DFT results

formula, symmetry, case, method, result
B-type Sc2O3, C2/m, "P substituting for O (site 3 of 5), 1 in 27", HSE06, lattice constant a 13.46 Å; lattice constant b 3.199 Å; lattice constant c 8.044 Å; change in volume per atom 2.984 %
ordered PbS0.625Se0.375, P-1, "selenium-site bismuth (site 1 of 2), 1 in 6", PBEsol, lattice constant a 4.233 Å; lattice constant b 9.478 Å; lattice constant c 11.22 Å; mean distance from the doped site to its 6 nearest neighbours 3.103 Å; change in volume per atom 0.543 %
Y3GeC, Cmcm, -, r2SCAN, lattice constant a 3.757 Å; lattice constant b 12.44 Å; lattice constant c 9.523 Å; density 5.242 g/cm³; mean distance to the nearest neighbour 2.605 Å; shortest distance between two atoms 2.494 Å
Y2CuNi3Ge4, P-4m2, "germanium-site lead (site 2 of 3), 1 in 12", r2SCAN, lattice constant a 4.101 Å; lattice constant c 9.720 Å; mean distance from the doped site to its 4 nearest neighbours 2.533 Å; change in volume per atom 2.515 %
ZrPdAs, P31m, "Ti substituting for Zr, 1 in 9", r2SCAN, lattice constant a 6.709 Å; lattice constant c 3.954 Å; mean distance from the doped site to its 11 nearest neighbours 2.918 Å; change in volume per atom -0.927 %
IrIn8O8, I4/mmm, "indium-site lead (site 2 of 2), 1 in 16", r2SCAN, lattice constant a 7.267 Å; lattice constant c 10.29 Å; mean distance from the doped site to its 4 nearest neighbours 2.297 Å; change in volume per atom 0.614 %
ScMoB2, Amm2, -, r2SCAN, lattice constant a 3.105 Å; lattice constant b 3.258 Å; lattice constant c 9.021 Å; density 5.914 g/cm³; mean distance to the nearest neighbour 2.097 Å; shortest distance between two atoms 1.816 Å
In6PAs4Sb, P3m1, -, r2SCAN, lattice constant a 4.346 Å; lattice constant c 21.37 Å
TaMoCN, P3m1, "carbon-site boron (site 2 of 2), 25% B", r2SCAN, lattice constant a 2.944 Å; lattice constant c 11.55 Å; mean distance from the doped site to its 6 nearest neighbours 2.279 Å; change in volume per atom 1.282 %
ScAl2N3, Cm, -, PBEsol, lattice constant a 11.62 Å; lattice constant b 3.241 Å; lattice constant c 7.606 Å; density 3.351 g/cm³; mean distance to the nearest neighbour 1.917 Å; β of the conventional cell 102.8 °
ScTeI, P3m1, -, r2SCAN+D3(BJ), lattice constant a 4.108 Å; lattice constant c 6.832 Å; density 4.981 g/cm³; mean distance to the nearest neighbour 2.895 Å; mean spacing of the layers 6.832 Å
W2SnS4Se2, Cm, -, r2SCAN+D3(BJ), lattice constant a 17.88 Å; lattice constant b 3.330 Å; lattice constant c 6.539 Å; density 6.928 g/cm³; mean distance to the nearest neighbour 2.461 Å; β of the conventional cell 108.0 °